[Cu(C2H4NO2)(OH)(H2O)2] in water, square pyramidal, doublet, ligand bound by 1 amine N and 1 carboxyl O; ligand, in any protonation state: glycinate by B3LYP-D4/C-PCM with no outer waters -> bond length from Cu to the ligand's carboxyl O 1.983 Å, bond length from Cu to the ligand's amine N 2.035 Å, bond length from Cu to hydroxide 1.900 Å, shortest bond length from Cu to water 2.086 Å, longest bond length from Cu to water 2.409 Å
[Cu(C2H4NO2)(H2O)4]+ in water, octahedral, doublet, ligand bound by 1 amine N and 1 carboxyl O; ligand, in any protonation state: glycinate by B3LYP-D4/C-PCM with no outer waters -> bond length from Cu to the ligand's carboxyl O 1.968 Å, bond length from Cu to the ligand's amine N 2.008 Å, shortest bond length from Cu to water 2.043 Å, longest bond length from Cu to water 2.416 Å
[Cu(C2F3O2)(H2O)5]+ in water, octahedral, doublet, ligand bound by 1 carboxyl O; ligand, in any protonation state: trifluoroacetate by B3LYP-D4/C-PCM with no outer waters -> bond length from Cu to the ligand's carboxyl O 1.986 Å, shortest bond length from Cu to water 2.021 Å, longest bond length from Cu to water 2.350 Å
aqueous [Cu(C4H5NO4)(H2O)]⁻, distorted T-shaped, singlet, ligand bound by 1 amine N and 1 carboxyl O; ligand, in any protonation state: iminodiacetate by B3LYP-D4/C-PCM with no outer waters -> bond length from Cu to the ligand's carboxyl O 1.949 Å, bond length from Cu to the ligand's amine N 2.252 Å, bond length from Cu to water 1.971 Å